Simulation summary

HSE run on Cl_O defect in a-In-Ga-O (In/Ga = 1/5), at an O site originally bonded to Ga at 1.85 Å, Ga at 1.90 Å, Ga at 1.91 Å (remark: a learned potential made the glass; not checked against measurements; one site in one model; includes a lasting rearrangement of the glass) finished: reaction energy of filling the O vacancy (negative if favourable) (from ½Cl2, charge 0 when empty and +1 when filled, Fermi level at the conduction band minimum) = -0.87 eV, reaction energy of filling the O vacancy (negative if favourable) (from ½Cl2, charge +2 when empty and +1 when filled, Fermi level at the conduction band minimum) = -1.41 eV